Formula & Space group & System & Theory & Remark & Result & measured \\
\hline
NbInC$_2$ & #156 & P3m1 ordering, 25% unlike pairs & PBE & - & density of states within about 0.4 eV of the Fermi level 0.327 states/eV per atom & - \\
cubic PbKCl$_3$ & - & - & optB88-vdW & - & electron effective mass 0.27 electron masses & - \\
ordered Ta$_{0.5}$Nb$_{0.5}$Co$_2$ & #216 & - & PET-OMat-S (machine-learned potential) & - & lowest optical phonon at the zone centre (negative if imaginary) 26.65 cm⁻¹ & - \\
Sn$_2$CuPt & #164 & -0.8% (0001) biaxial strain & PBE & - & density of states within about 0.2 eV of the Fermi level 0.347 states/eV per atom; mean Fermi velocity 9.417 10⁵ m/s & - \\
rock-salt KI & - & at 4 gigapascals & HSE06@PBE & - & calculated smallest direct gap 5.369 eV & KI (rocksalt, Fm-3m) at ambient pressure: band gap = 6.0 eV \\
NiAgAl3 & P3m1 & - & PBEsol & - & formation energy -0.33 eV per atom & - \\
TaW$_3$Si$_8$ & #10 & - & PET-OMAD-S (machine-learned potential) & - & volume 13.6 Å³ per atom & - \\
WHfO$_5$ & #25 & - & r2SCAN & - & electron effective mass 0.93 electron masses & - \\
Ga2AlSbAs2 & Cm & +1% biaxial strain in the (001) plane & r2SCAN & - & volume 25.1 Å³ per atom & - \\
AlBN$_2$ & #156 & - & LDA & - & lowest optical phonon at the zone centre (negative if imaginary) 306.3 cm⁻¹; mean electronic relative permittivity 4.841 & - \\
BiLaNaI & #123 & - & r2SCAN & - & shear modulus (Hill average) 20.12 GPa; Young's modulus (Hill average) 50.71 GPa; elastic constant C11 67.69 GPa; elastic constant C12 37.30 GPa; elastic constant C13 11.23 GPa & - \\
ordered Sn$_{0.5}$Ge$_{0.5}$ & #119 & uniaxially strained by +3.6% along [110], zero transverse strain & PBE & doubtful & energy relative to the unstrained cell 9.990 meV/atom & - \\